DFT results

3C-SiC (F-43m)
functional: MEAM (force field)
energy relative to the P3m1 phase: -3.75 meV/atom